First-principles data

DFT (r2SCAN) predicts that the (100) surface plane of Ag2SbS3 in Imm2, no. 44 (9.2 Å thick film) has an ionization potential of 5.74 eV.